Computed values

With DFT-HSE06, we obtain for Te substituting for N at the Pd(001)/GaN(0001) interface (1.42 x 10^14 cm^-2) (remark: a coarse k-mesh; an idealized interface; the same calculation in r2SCAN failed its lab check on Si and Ge) a ΔΦBn (doped − undoped) of -0.27 eV. With DFT-r2SCAN, we obtain for N substituting for Si at the NiSi(100)/Si(111) interface (1.3 x 10^14 cm^-2) (remark: another sort of site lies lower; an idealized interface; this method failed its lab check) a ΔΦBn (doped − undoped) of 0.01 eV.